First-principles data

| Formula | Symmetry | Functional | ΔHf [eV/atom] |
|---|---|---|---|
| Zn3Pd2Ca3 | Cmcm | r²SCAN | -0.5 |